Simulation summary

When the removal of one surface atom as SiBr(g) on initially bare 4H-SiC(11-20) after adsorption of 7.5 Br per nm² (1.07 nm² supercell) is calculated with HSE06//r2SCAN+rVV10 (remark: not checked against measurements; an upper bound), the lowest removal energy found among the sites, with any ligands supplied by the surface is 3.47 eV.
We ran r2SCAN + harmonic transition-state theory on a Si dangling bond back-bonded to two O atoms and one Si atom near the SiO2/Si0.75Ge0.25(110) interface (Si0.75Ge0.25 strained to Si) (1.4 Å into the amorphous SiO2 from interface 1, total charge 0, reaction: Si-H + HCl → Si-Cl + H2) (remark: one path at one site in one model; the products have a lower arrangement; only H's modes are counted; no tunnelling; not checked against measurements) and found that its hydrogen-to-deuterium isotope effect on the backward reaction rate at 125 °C is 2.0 and its hydrogen-to-deuterium isotope effect on the backward reaction rate at 400 °C is 1.9.
When the point defect Ar_i in B20 RuSi is calculated with DFT-r2SCAN (remark: this charge state isn't settled), the d_min(Ar–Ru), q = 0 is 2.18 Å.
We ran RPBE//rev-vdW-DF2 on CH3* on Al/Sc-terminated Al3Sc(111) with 8.6 CH3/nm² preadsorbed (supercell area of 1.16 nm²) (remark: the same calculation in rev-vdW-DF2 missed its lab check on clean surfaces) and found that its adsorption energy, with more negative values meaning stronger binding is -0.60 eV and its change in adsorbate binding energy from the clean surface (positive = weakened, negative = strengthened) is 1.05 eV.
We ran PBE0-D3(BJ)//ωB97X-D3(BJ) on the pre-reaction complex of the gas-phase oxidative addition CoCl2 + SiH2Cl2 → CoH(SiHCl2)Cl2 (total spin 3/2) (remark: not checked against measurements) and found that its ΔH_298 with respect to the isolated reactants is -40.7 kJ/mol.
When an In atom (bonded to 5 O; 3.12 Å from the defect) at interstitial H (charge -1; as a hydroxyl; nearest metals Zn at 2.4 Å, Zn at 2.5 Å, Zn at 2.5 Å, Zn at 2.6 Å and In at 3.0 Å) in amorphous indium zinc oxide with an atomic In:Zn ratio of 2:1 is calculated with DFT-r2SCAN (remark: not checked against measurements; a learned potential made the glass; it may ionize in a larger cell; metals trap two of the electrons, and in HSE06 such forms are almost never as stable as charge +1; without the cell's charged background, about 0.2 eV higher per unit of positive charge; with the core hole its sign may differ), the In 1s binding energy shift without final-state effects, relative to the In average in the defect-free film is -0.04 eV and the initial-state chemical shift of the In 1s XPS binding energy from the same atom's defect-free value is 0.05 eV.
When the F_O–Y_Hf complex in zircon-type HfSiO4 (charge -1, spin 1/2, about Cs symmetry, nucleus: O with 1 Si at 1.63 Å and 2 Hf at 2.10 to 2.16 Å, 1.63 Å from the atom with the most spin) is calculated with DFT-HSE06 (remark: this charge is never the stable one), the l = 1 component of the spin population in the atom's PAW sphere is 0.042 electrons.
We ran r2SCAN+rVV10 on one Ca atom on a free-standing octahedral (1T) HfSe2 monolayer missing one Se atom from its upper face (initial adsorption site, atom arriving from below) (remark: this method missed its lab check) and found that its out-of-plane position relative to the sheet center plane is -3.05 Å.
When H migration at Mo(111) (toward the bulk) (depth window 0–2.15 Å → 2.15–4.3 Å for the most weakly bound of 15.5 H nm⁻² (8/cell), between the most stable sites of each window, other adatoms on the surface, no tunneling) is calculated with r2SCAN+rVV10 + harmonic transition-state theory on rescaled rev-vdW-DF2 geometries and vibrations (remark: not checked against measurements; the saddle leads to a state with another adatom moved), the decadic logarithm of the 200 °C rate coefficient in s⁻¹ is 9.5, the decadic logarithm of the 300 °C rate coefficient in s⁻¹ is 10.2 and the decadic logarithm of the 400 °C rate coefficient in s⁻¹ is 10.6.
When CHCHCCHCHCC adsorbed on the Al-terminated NiAl(100) surface is calculated with optB88-vdW//rev-vdW-DF2 (remark: the same calculation in rev-vdW-DF2 missed its lab check), the formation energy with CH4(g) and H2(g) as reference states is 6.89 eV.
We ran ωB97M-V/SMD//B3LYP-D4 on neutral aqueous hydrolysis of SiF3–OSiH3 (a cluster mimicking SiO2) at the Si–O bond (associative pathway in pure water, 6 extra explicit H2O) (remark: this method missed its lab check; rough, as its top isn't a saddle) and found that its contribution of the gas-phase electronic energy to Δ‡G at T = 25 °C is -73.5 kJ/mol, its solvation contribution to the Gibbs free energy of activation (implicit solvent, 25 °C) is 123.0 kJ/mol, its contribution of the zero-point energy change to the free energy of activation at 25 °C is -10.9 kJ/mol, its thermal enthalpy correction to ΔG‡ (excluding ZPE) at 25 °C is 2.5 kJ/mol and its ΔG‡ − ΔH‡ at 25 °C (entropic term, −TΔS‡) is -9.3 kJ/mol.
We ran ωB97M-V//ωB97X-D3(BJ) on the reaction of Zn(C2H5)(OH) with H2O to form Zn(OH)2 and C2H6 in the gas phase and found that its Eckart tunneling correction factor for the highest transition state at 100 °C is 5.2, its Eckart tunneling correction factor for the highest transition state at 200 °C is 2.5, its Eckart tunneling correction factor for the highest transition state at 300 °C is 1.8 and its Eckart tunneling correction factor for the highest transition state at 400 °C is 1.5.
We ran optB88-vdW//rev-vdW-DF2 on the elementary step *H2O2 → *OOH + *H on Ir(111) in the presence of 1.9 adsorbed MeCp per nm² (supercell area of 1.61 nm²) (remark: the same calculation in rev-vdW-DF2 missed its lab check on clean surfaces' barriers; the clean surface's cell may differ in width) and found that its transition-state destabilisation relative to the clean surface, both energies referenced to the gas (positive = less stable) is -0.22 eV.
We ran optB88-vdW on rev-vdW-DF2 geometries on an ordered monolayer of the sulfonic acid C12H26O3S (R-SO3H → RSO3* + H*, R = dodecyl, H* on a surface anion) on clean RuO2(110) (5.1 molecules per square nanometre, with 2 in the computational cell) (remark: not checked against measurements; r2SCAN+rVV10's magnetism here may be an artefact; not every molecule is bonded to the surface; protons moved, so the layer isn't quite the equation's product; without spin, though the layer may be magnetic) and found that its average reaction energy per adsorbate (uncoated surface and gas as reference, negative = favourable) is -3.44 eV.
We ran LAK on r2SCAN geometries on an O atom (bonded to 1 In, 2 Ga and 1 Zn; to 1 In and 2 Ga without the defect; 3.83 Å from the defect) at an O vacancy holding one H (charge -1; as H on metal; the missing O was bonded to 1 In and 2 Ga; nearest metals In at 1.7 Å, Ga at 1.9 Å, Ga at 1.9 Å, Ga at 3.2 Å and Ga at 3.6 Å) in amorphous In-Ga-Zn oxide (In:Ga:Zn = 1:4:1) (remark: such values missed their lab check; a learned potential made the glass; metals trap two of the electrons, and in HSE06 such forms are almost never as stable as charge +1) and found that its NQCC C_Q for ¹⁷O is 4.11 MHz.
When SiHCl2* on Si-terminated Mo3Si(110) precovered with 8.9 Si*/nm² (supercell area of 1.35 nm²) is calculated with RPBE//rev-vdW-DF2 (remark: the same calculation in rev-vdW-DF2 missed its lab check on clean surfaces), the formation energy referenced to gas-phase HCl, SiH4 and H2 is -1.75 eV and the change in adsorbate binding energy from the clean surface (positive = weakened, negative = strengthened) is 0.27 eV.
When a C atom (in C2H5Ga; bonded to 3 H and C) of reacted GaEt3 (split into C2H5Ga (on Ta), C2H5 (on Ta), C2H4 (on Ta) and H (on Ta)) on bare Ta(110) surface (surface concentration Γ = 0.81 nm⁻²) is calculated with PBEsol ΔSCF on r2SCAN+rVV10 geometries (remark: not checked against measurements; other products may be lower; the hole is probably overscreened in this small cell; a charge-transfer final state, so the main line may lie higher), the C 1s core-level shift vs. C bonded to 3 H and C in gaseous TEGa (adsorbate-free surface work function added) is -0.57 eV.
When a surface O atom (bonded to H and 2 Zr; donating an H bond to O; 0.1 Å above the adsorbate-free surface's top heavy atom) beside reacted EtOH (split into C2H5O (on Zr) and H (on O)) on bare monoclinic ZrO2(001) (coverage 0.93 per nm²) is calculated with r2SCAN on r2SCAN+rVV10 geometries (remark: the surface is metastable, as it has a lower form; other products may be lower), the atoms-in-molecules (AIM) charge on O in the ground state is -1.36 e and the Q_Bader of O (final state, incl. core-hole charge) is -0.84 e.
We ran DFT (LDA) on polar orthorhombic (Pca21) HfO2 with N on 3.12% of the anion sites and compensating vacancies on 1.56% of the O sites (clamped to the polar phase's (111) plane at +2% biaxial strain, in its own lowest orientation, Hf32O61N2 cell) (remark: not checked against measurements) and found that its shortest axis of the pseudocubic unit cell is 5.021 Å, its pseudocubic lattice parameter b_pc, with a_pc ≤ b_pc ≤ c_pc is 5.043 Å and its largest pseudocubic lattice parameter is 5.233 Å.
We ran r2SCAN+rVV10//rev-vdW-DF2 on CH2CH2I adsorbed on Rh(111) precovered with 1.9 (Cp) per nm² (1.57 nm² cell) (remark: the same calculation in rev-vdW-DF2 missed its lab check on clean surfaces; an adsorbed state may be short-lived; the slab's lower magnetic state isn't used) and found that its formation energy referenced to gas-phase CH4, HI and H2 is 0.69 eV.
We ran harmonic transition-state theory on RPBE//rev-vdW-DF2 on the reaction Ni(iPr-amd)2* + H* → Ni(iPr-amd)* + HiPr-amd* on Si-terminated NiSi2(111) (HiPr-amd: N,N'-diisopropylacetamidine, iPr-amd: N,N'-diisopropylacetamidinate) (remark: the path may rise further; only an estimate, as no saddle converged) and found that its log10 of the site-normalized forward rate constant in s⁻¹ at unit coverages, 200 °C is -6.5, its log10 of the site-normalized forward rate constant in s⁻¹ at unit coverages, 300 °C is -3.2, its log10 of the site-normalized forward rate constant in s⁻¹ at unit coverages, 400 °C is -0.8 and its 300 °C reverse rate constant per site at unit coverages, log10(k/s⁻¹) is -23.5.
We ran r2SCAN-D4/SMD//B3LYP-D4 on the reaction of H2F3⁻(aq) with the low-k SiOCH model cluster Si(CH3)(OH)2-OSi(OH)3 that cleaves the Si–O bond (1 M etchant, 3 more waters treated explicitly, associative channel) (remark: this method missed its lab check; the change with temperature is unreliable) and found that its log10(k_Eyring/s⁻¹) per bond at 80 °C with 1 mol/L etchant is 3.6.
We ran DFT-HSE06 on the point defect Pd_Ge in hexagonal GeO2 (using elemental reference phases for the atomic chemical potentials) (remark: not converged with the cell's size; a hybrid suits this metal reservoir poorly; not checked against measurements) and found that its formation energy at the VBM for charge state +3 is 3.13 eV.
We ran DFT-HSE06 on C on N's site next to Ti on Al's site in wurtzite AlN (space group P63mc) (charge -1, spin 1/2, about Cs symmetry, nucleus: Ti with 1 C at 1.93 Å and 3 N at 2.02 to 2.10 Å, part of the defect and with the most spin) and found that its spin-up minus spin-down electron count in the atom's Voronoi cell is 0.856 electrons, its atomic s spin population ρ_s (PAW sphere) is 0.006 electrons, its l = 1 component of the spin population in the atom's PAW sphere is 0.008 electrons and its d-orbital spin population in the atom's PAW sphere is 0.798 electrons.
We ran optB88-vdW//rev-vdW-DF2 on the surface reaction MoO2I2_ads → MoOI2_ads + O_ads on tetragonal MoSi2(110) terminated by both Mo and Si atoms (remark: the same calculation in rev-vdW-DF2 missed its lab check; it probably has a faster way to split; no saddle, as the path falls straight to the products) and found that its energy barrier of the proposed pathway from the adsorbed reactant is 0.13 eV and its maximum energy along the proposed reaction path, relative to the gas-phase reactant is -4.28 eV.
We ran DFT-HSE06 on near-interfacial interstitial H in a stack of nitrided SiO2 on the polar faces of 4H-SiC (4.7 Å into the 4H-SiC from interface 2, the C face, (000-1), of 4H-SiC against nitrided SiO2, bonded to 1 C at charge +1, bonded to 4 Si at charge -1) (remark: one site in one model) and found that its total spin magnetisation in charge state 0 is 1 Bohr magnetons, its atomic charge of H in the intrinsic atomic orbital basis, charge state 0 is 0.01 e and its max. Hirshfeld spin per atom (H, q = 0) is 0.27 Bohr magnetons.
When HCl attack on a Ti(OH)2F-OTi(OH)3 cluster representing TiO2 with Ti–O bond rupture in aqueous medium (via initial addition of the incoming ligand to the metal, 1 M etchant as a preformed complex, 3 added explicit waters) is calculated with PBE0-D3(BJ)/SMD//B3LYP-D4 (remark: this method missed its lab check; the change with temperature is unreliable; a lower path may exist; the metal has fewer neighbors than in many solids, so may react far more easily than its film; the metal may hold too few waters; ωB97M-V's barriers on metals are below measured ones; forms with a further bridge, which can be much lower, were left out), the log10(k_Eyring/s⁻¹) per bond at 80 °C with 1 mol/L pre-associated etchant is 6.0.
We ran LAK on r2SCAN geometries on an O atom (bonded to 4 In; 2.80 Å from the defect) at an O vacancy holding two H (charge 0; as two H on metals; the missing O was bonded to 4 In; nearest metals In at 2.2 Å, In at 2.2 Å, In at 2.2 Å, In at 2.4 Å and In at 3.7 Å) in amorphous indium gallium oxide with an atomic In:Ga ratio of 3:1 (remark: such values missed their lab check; a learned potential made the glass) and found that its NQCC C_Q for ¹⁷O is -2.34 MHz.
We ran DD-PBE0 on r2SCAN geometries on an extra La atom in amorphous SiO2 of low density (charge +1, Fermi level at mid-gap, mean over cells' lowest sites) (remark: not checked against measurements; the glass is a bond-switching model) and found that its formation energy with μ_La set to the energy of an isolated La atom is -5.58 eV.
We ran HSE06 on r2SCAN geometries on an O atom (bonded to 1 In and 2 Ga; 3.77 Å from the defect) at interstitial H (charge -1; as H on metal; nearest metals Ga at 1.5 Å, Ga at 3.0 Å, Ga at 3.0 Å, Ga at 3.2 Å and Ga at 3.3 Å) in amorphous indium gallium oxide with an atomic In:Ga ratio of 1:5 (remark: such values missed their lab check; a learned potential made the glass; usually not the lowest form at this charge) and found that its NQCC C_Q for ¹⁷O is 5.35 MHz.
We ran r2SCAN+rVV10 on the band of the O-H stretch of weakly hydrogen-bonded OH bonded to three La (2 modes per cell) at the reacting site after the step O-H* + MoO2Cl2 → O-MoO2Cl* + HCl on hydroxylated h-La2O3(0001) (10.0 OH nm⁻²) (1.2 nm² surface cell) (remark: not checked against measurements; one of several forms of this termination; the product may have lower forms) and found that its IR intensity per cell with the field normal to the surface is 34 km/mol.
When H diffusion along the [1-210] symmetric tilt boundary with a (10-12) boundary plane in hcp Ru is calculated with RPBE (remark: the same calculation in r2SCAN missed its lab check), the relative energy of substitutional H, referenced to the most stable H state there is 1.18 eV and the ΔE(H_i) relative to the most stable H state there is 0.00 eV.